Simulation summary

ScTi10As12 (space group P31m) by DFT (r2SCAN) → net magnetic moment 0.0 μB per atom